## Mn-Co-Pd-Ni compound MnCoPd2Ni2 in P2/m
PBEsol results
average volume per atom: 12.3 Å^3/atom